Simulation summary

Calculations on a chromium atom occupying a nickel lattice site (Cr_Ni) in barium nickelate [P63mc, No. 186] (1 out of 6) with DFT-r2SCAN yield a net spin moment of the cell of 2 μB and a largest spin moment on one atom of 1.748 μB.

Calculations on a chlorine atom occupying a tellurium lattice site (Cl_Te) in ordered MoSe1.5Te0.5 [P-6m2, No. 187] (1 out of 6) with DFT (LDA) (remark: doubtful) yield a net spin moment of the cell of 0.004 μB and a largest spin moment on one atom of 0.001 μB.

With DFT-r2SCAN, we obtain for a phosphorus atom occupying a sulfur lattice site (P_S) in ordered Mg0.25Cd0.5Hg0.25S [I-42m, No. 121] (1 out of 16) (remark: doubtful) a net spin moment of the cell of 0.333 μB and a largest spin moment on one atom of 0.108 μB.

Calculations on a neutral silver monovacancy (V_Ag) in AgF6Ti [P-1, No. 2] (calculated in a cell of 32 atoms) with r²SCAN+D3(BJ)-ATM yield a net spin moment of the cell of 1 μB and a largest spin moment on one atom of 0.318 μB.